First-principles data

[PBEsol on HSE06 geometries] hexagonal gallium(III) nitride, Mn–N complex (Mn_Ga–Nᵢ), charge -1, spin 2, about Cs symmetry, nucleus: N with 1 N at 1.41 Å, 2 Ga at 1.85 to 2.02 Å and 1 Mn at 1.92 Å, part of the defect, 1.92 Å from the atom with the most spin, mean of 2 alike: isotropic ¹⁴N hfcc = 0.28 MHz, dipolar hyperfine coupling T of ¹⁴N (A∥ = A_iso + 2T) = -1.16 MHz, ¹⁴N quadrupole coupling constant e²qQ/h = 3.37 MHz, net unpaired spin inside the atomic Voronoi polyhedron = -0.027 electrons
[DD-PBE0 on HSE06 geometries] w-aluminium nitride, Hf–vacancy complex (Hf_Al–V_Al), charge +1, spin 3/2, about Cs symmetry, nucleus: N with 3 Al at 1.89 to 1.94 Å, 3.54 Å from the atom with the most spin (remark: the ground state is unsure): isotropic ¹⁴N hfcc = 9.47 MHz, dipolar hyperfine coupling T of ¹⁴N (A∥ = A_iso + 2T) = 12.2 MHz, ¹⁴N quadrupole coupling constant e²qQ/h = 5.21 MHz, net unpaired spin inside the atomic Voronoi polyhedron = 0.809 electrons
[PBEsol on HSE06 geometries] hexagonal boron nitride, Al–Si complex (Al_B–Si_B), at the measured lattice, charge 0, spin 1/2, about C1 symmetry, nucleus: N with 2 B at 1.43 to 1.44 Å and 1 Si at 1.71 Å, 1.71 Å from the atom with the most spin: isotropic ¹⁴N hfcc = 17.3 MHz, dipolar hyperfine coupling T of ¹⁴N (A∥ = A_iso + 2T) = 2.64 MHz, ¹⁴N quadrupole coupling constant e²qQ/h = -0.95 MHz, net unpaired spin inside the atomic Voronoi polyhedron = 0.052 electrons
[r2SCAN on HSE06 geometries] beta-trisilicon tetranitride, Ag at an interstitial site (Agᵢ), charge 0, spin 1/2, about C3h symmetry, nucleus: N with 3 Si at 1.73 to 1.74 Å, 5.23 Å from the atom with the most spin, mean of 3 alike (remark: in a test radical the isotropic part was over 25% off the all-electron value): isotropic ¹⁴N hfcc = 1.36 MHz, dipolar hyperfine coupling T of ¹⁴N (A∥ = A_iso + 2T) = 0.08 MHz
[r2SCAN on HSE06 geometries] disilicon dinitride oxide (Cmc2₁), Co substituting for Si (Co_Si), charge -2, spin 3/2, about C1 symmetry, nucleus: N with 2 Si at 1.64 to 1.65 Å and 1 Co at 1.95 Å, 1.95 Å from the atom with the most spin (remark: in a test radical the isotropic part was over 25% off the all-electron value): isotropic ¹⁴N hfcc = 4.71 MHz, dipolar hyperfine coupling T of ¹⁴N (A∥ = A_iso + 2T) = 0.93 MHz
[PBEsol on HSE06 geometries] hexagonal germanium oxide, N–Y complex (N_O–Y_Ge), charge +1, spin 1/2, about C1 symmetry, nucleus: N with 1 O at 1.33 Å, 1 Ge at 1.89 Å and 1 Y at 2.37 Å, part of the defect and with the most spin (remark: a lower, rearranged state exists): isotropic ¹⁴N hfcc = 15.8 MHz, dipolar hyperfine coupling T of ¹⁴N (A∥ = A_iso + 2T) = 32.0 MHz, net unpaired spin inside the atomic Voronoi polyhedron = 0.632 electrons
[PBEsol on HSE06 geometries] monoclinic zirconium oxide (P2₁/c), N–N complex (N_O–N_O), charge +1, spin 1/2, on the O site with 3 Zr at a mean 2.09 Å and the O site with 3 Zr at a mean 2.09 Å, about C1 symmetry, nucleus: N with 1 N at 1.35 Å and 2 Zr at 2.11 to 2.21 Å, part of the defect and with the most spin: isotropic ¹⁴N hfcc = 13.3 MHz, dipolar hyperfine coupling T of ¹⁴N (A∥ = A_iso + 2T) = 24.9 MHz, ¹⁴N quadrupole coupling constant e²qQ/h = -3.87 MHz, net unpaired spin inside the atomic Voronoi polyhedron = 0.513 electrons
[r2SCAN on HSE06 geometries] C (Fd-3m), B on C's site next to N on C's site, charge -1, spin 1/2, about Cs symmetry, nucleus: N with 2 C at 1.45 Å and 1 B at 1.52 Å, part of the defect, 2.0 Å from the atom with the most spin (remark: in a test radical the isotropic part was over 25% off the all-electron value): isotropic ¹⁴N hfcc = 93.9 MHz, dipolar hyperfine coupling T of ¹⁴N (A∥ = A_iso + 2T) = 11.5 MHz
[DFT-HSE06] hexagonal lanthanum(III) oxide, N–H complex (N_O–Hᵢ), charge -1, spin 1/2, on the O site with 6 La at a mean 2.73 Å, about C3v symmetry, nucleus: N with 1 H at 1.05 Å and 6 La at 2.67 to 2.83 Å, part of the defect, 1.05 Å from the atom with the most spin (remark: this charge is never the stable one): isotropic ¹⁴N hfcc = 2.67 MHz, dipolar hyperfine coupling T of ¹⁴N (A∥ = A_iso + 2T) = 1.92 MHz, ¹⁴N quadrupole coupling constant e²qQ/h = 2.89 MHz, quadrupole asymmetry parameter = 0.00, net unpaired spin inside the atomic Voronoi polyhedron = 0.050 electrons, l = 0 projected spin population in the atom's PAW sphere = 0.001 electrons